Computed values

Na_{Al} in α-Al2O3 [R-3c, rhombohedral] (charge -1, spin 1/2, about C1 symmetry, nucleus: Na with 6 O at 2.04 to 2.25 Å, part of the defect, 2.1 Å from the atom with the most spin) was studied in HSE06 (remark: the isotropic part lacks core polarization), where its a_iso(²³Na) equals 5.25 MHz and its anisotropic ²³Na hyperfine constant b (A∥ = a + 2b) equals 7.36 MHz.
Na_{Mg}–Li_{Mg} in magnesium oxide MgO (charge 0, spin 1, about C2v symmetry, nucleus: Na with 6 O at 2.20 to 2.27 Å, part of the defect, 2.27 Å from the atom with the most spin) was studied in HSE06 (remark: HSE06, which gave the structure, may spread the hole too far; the isotropic part lacks core polarization), where its a_iso(²³Na) equals -3.71 MHz and its anisotropic ²³Na hyperfine constant b (A∥ = a + 2b) equals -1.06 MHz.